DFT results

r2SCAN+U predicts that ZnCoRhO₄ (space group Imma) has an electron effective mass mn* (density of states) of 0.81 m₀, an electron effective density of states (Nc) at 300 K of 1.8e+19 per cm³, a CB1–CB2 separation of 0.45 eV, an effective hole mass of 1.9 m₀, a hole density-of-states effective mass of 1.8 m₀ and a valence-band effective DOS at 300 K of 6.3e+19 per cm³. r2SCAN+rVV10 gives C₉H₈N₂O₇S (space group P1̄) an electron effective mass mn* (density of states) of 3.0 m₀, an electron effective density of states (Nc) at 300 K of 1.3e+20 per cm³, a CB1–CB2 separation of 0.40 eV, an effective hole mass of 9.8 m₀, a hole density-of-states effective mass of 9.3 m₀ and a valence-band effective DOS at 300 K of 7.1e+20 per cm³. r2SCAN gives SrSnF₆ (space group R3̄) an electron effective mass mn* (density of states) of 0.72 m₀, an electron effective density of states (Nc) at 300 K of 1.5e+19 per cm³, a CB1–CB2 separation of 3.70 eV, an effective hole mass of 17 m₀, a hole density-of-states effective mass of 30 m₀ and a valence-band effective DOS at 300 K of 4.1e+21 per cm³. r2SCAN+rVV10 predicts that C₁₆H₁₂ClNOS (space group P1̄) has an electron effective mass mn* (density of states) of 9.2 m₀, an electron effective density of states (Nc) at 300 K of 7.1e+20 per cm³, a CB1–CB2 separation of 0.01 eV, an effective hole mass of 5.2 m₀, a hole density-of-states effective mass of 4.5 m₀ and a valence-band effective DOS at 300 K of 2.4e+20 per cm³. r2SCAN predicts that Ca4Al6O13 (space group I-43m) has an electron effective mass mn* (density of states) of 0.48 m₀, an electron effective density of states (Nc) at 300 K of 8.3e+18 per cm³, a CB1–CB2 separation of 2.27 eV, a hole density-of-states effective mass of 36 m₀, a valence-band effective DOS at 300 K of 5.4e+21 per cm³ and a splitting of the top two valence bands of 0.00 eV. r2SCAN gives wolframite-type ScTaO₄ an electron effective mass mn* (density of states) of 6.6 m₀, an electron effective density of states (Nc) at 300 K of 4.2e+20 per cm³, a CB1–CB2 separation of 0.00 eV, an effective hole mass of 3.5 m₀, a hole density-of-states effective mass of 6.2 m₀ and a valence-band effective DOS at 300 K of 3.9e+20 per cm³. r2SCAN predicts that Er(IO₃)₃ (space group P2₁/c) has an electron effective mass mn* (density of states) of 2.4 m₀, an electron effective density of states (Nc) at 300 K of 9.4e+19 per cm³, a CB1–CB2 separation of 0.00 eV, an effective hole mass of 9.4 m₀, a hole density-of-states effective mass of 8.0 m₀ and a valence-band effective DOS at 300 K of 5.7e+20 per cm³. r2SCAN+rVV10 predicts that IF₇ (space group Aea2) has an electron effective mass mn* (density of states) of 1.2 m₀, an electron effective density of states (Nc) at 300 K of 3.3e+19 per cm³, a CB1–CB2 separation of 0.49 eV, an effective hole mass of 17 m₀, a hole density-of-states effective mass of 34 m₀ and a valence-band effective DOS at 300 K of 5.1e+21 per cm³. r2SCAN gives SrLa₂TiN₄ (space group Cmcm) an electron effective mass mn* (density of states) of 0.61 m₀, an electron effective density of states (Nc) at 300 K of 1.2e+19 per cm³, a CB1–CB2 separation of 0.28 eV, an effective hole mass of 2.2 m₀, a hole density-of-states effective mass of 3.9 m₀ and a valence-band effective DOS at 300 K of 1.9e+20 per cm³. r2SCAN predicts that Na2BeGeSe4 (space group I-4) has an electron effective mass mn* (density of states) of 1.9 m₀, an electron effective density of states (Nc) at 300 K of 6.8e+19 per cm³, a CB1–CB2 separation of 1.56 eV, an effective hole mass of 0.66 m₀, a hole density-of-states effective mass of 0.67 m₀ and a valence-band effective DOS at 300 K of 1.4e+19 per cm³. r2SCAN predicts that CsYP₂O₇ (space group P2₁/c) has an electron effective mass mn* (density of states) of 0.52 m₀, an electron effective density of states (Nc) at 300 K of 9.3e+18 per cm³, a CB1–CB2 separation of 0.77 eV, an effective hole mass of 13 m₀, a hole density-of-states effective mass of 10 m₀ and a valence-band effective DOS at 300 K of 7.9e+20 per cm³. r2SCAN+U predicts that MnFeP4O12 (space group C2/c) has an electron effective mass mn* (density of states) of 25 m₀, an electron effective density of states (Nc) at 300 K of 3.2e+21 per cm³, a ΔE to next CB (same spin) of 0.00 eV, a hole density-of-states effective mass of 23 m₀, a valence-band effective DOS at 300 K of 2.7e+21 per cm³ and a separation of the two highest valence bands in the VBM spin channel of 0.00 eV. r2SCAN+rVV10 gives C₁₀H₂₂N₄S₂ (space group P2₁/c) an electron effective mass mn* (density of states) of 6.9 m₀, an electron effective density of states (Nc) at 300 K of 4.6e+20 per cm³, a CB1–CB2 separation of 0.00 eV, an effective hole mass of 11 m₀, a hole density-of-states effective mass of 13 m₀ and a valence-band effective DOS at 300 K of 1.2e+21 per cm³. r2SCAN+rVV10 predicts that CaSn₅Se₆ (space group C2/m) has an electron effective mass mn* (density of states) of 0.19 m₀, an electron effective density of states (Nc) at 300 K of 2.1e+18 per cm³, a CB1–CB2 separation of 0.64 eV, an effective hole mass of 0.16 m₀, a hole density-of-states effective mass of 0.20 m₀ and a valence-band effective DOS at 300 K of 2.3e+18 per cm³. r2SCAN gives AlAsTe (space group P2₁3) an electron effective mass mn* (density of states) of 0.81 m₀, an electron effective density of states (Nc) at 300 K of 1.8e+19 per cm³, a CB1–CB2 separation of 0.00 eV, an effective hole mass of 0.34 m₀, a hole density-of-states effective mass of 2.0 m₀ and a valence-band effective DOS at 300 K of 6.9e+19 per cm³. r2SCAN gives NdSb₅O₁₂ (space group R3̄m) an electron effective mass mn* (density of states) of 3.6 m₀, an electron effective density of states (Nc) at 300 K of 1.7e+20 per cm³, a CB1–CB2 separation of 1.00 eV, an effective hole mass of 2.1 m₀, a hole density-of-states effective mass of 7.1 m₀ and a valence-band effective DOS at 300 K of 4.7e+20 per cm³.